{"compound": "CdLiCsP2O7", "space_group": "Pmc21", "system": "(210) slab, terminated by a half-occupied layer of O over a half-occupied layer of Cs2Li4O4, a half-occupied layer of O and O, from the bulk band edges", "method": "r2SCAN", "ionization potential [eV]": 6.92}
{"compound": "hexagonal zinc telluride", "space_group": "P63mc", "system": "oxygen replacing tellurium, in the growth that favours it most", "method": "r2SCAN+rVV10 with HSE06 band edges", "formation energy E_f of the defect with charge 0 for a Fermi level at the top of the valence band [eV]": 1.75, "formation energy E_f of the defect with charge -1 for a Fermi level at the top of the valence band [eV]": 3.50, "formation energy E_f of the defect with charge -2 for a Fermi level at the top of the valence band [eV]": 5.50}
{"compound": "fluorite calcium difluoride", "system": "fluorine interstitial, in the growth that favours it most", "method": "r2SCAN with HSE06 band edges", "formation energy E_f of the defect with charge +1 for a Fermi level at the top of the valence band [eV]": 1.18, "formation energy E_f of the defect with charge 0 for a Fermi level at the top of the valence band [eV]": 1.99, "formation energy E_f of the defect with charge -1 for a Fermi level at the top of the valence band [eV]": 4.03}
{"compound": "AgDy3GeS7", "space_group": "P63", "method": "r2SCAN", "formation energy [eV/atom]": -1.62}
{"compound": "AlZr3C2 MAX phase", "system": "(0001) slab, terminated by Al over Zr", "method": "r2SCAN", "work function [eV]": 4.34}
{"compound": "K2NaGaP2", "space_group": "Ibam", "system": "(101) surface, ending in P over K2NaGa, from the bulk band edges", "method": "r2SCAN+rVV10", "electron affinity χ [eV]": 1.76}
{"compound": "Ag2Ti4O9", "space_group": "C2/m", "system": "Ag vacancy, site 4i at 0.02 0 0.38, in equilibrium with the phases into which the crystal would decompose", "method": "r2SCAN with HSE06 band edges", "remark": "further charges may be stable", "formation energy E_f of the defect with charge 0 for a Fermi level at the top of the valence band [eV]": 0.68, "formation energy E_f of the defect with charge -1 for a Fermi level at the top of the valence band [eV]": 1.44}
{"compound": "antiperovskite Ca3SnO", "space_group": "Pm-3m", "system": "(110) surface, ending in half a plane of Ca over CaSnO, from the bulk band edges", "method": "r2SCAN", "remark": "The ionisation energy lies outside the usual range, so it may be wrong", "electron affinity χ [eV]": 1.61}
{"compound": "BiSc4S2", "space_group": "Cmcm", "system": "(001) slab, terminated by a half-occupied layer of ScBi over Sc", "method": "r2SCAN", "tensile surface stress τ averaged over in-plane directions [N/m]": 1.0}
{"compound": "BaLiAs", "space_group": "P-6m2", "system": "magnesium replacing lithium", "method": "r2SCAN+rVV10 with HSE06 band edges", "FWHM at 300 K of the luminescence from hole capture by a centre of charge 0 [eV]": 0.35}
{"compound": "V5Si3", "space_group": "P63/mcm", "system": "(0001) surface, ending in half a plane of V over V3Si3", "method": "r2SCAN", "V magnetic moment (topmost sites, within atomic spheres) [μ_B]": 1.55}
{"compound": "Al2CaTe4", "space_group": "P4/nbm", "system": "thulium replacing calcium", "method": "HSE06", "remark": "further charges may be stable; 4f levels left out", "trap level Et − Ev (+1/0) [eV]": 1.95, "donor ionization energy (+1/0) [eV]": 0.03}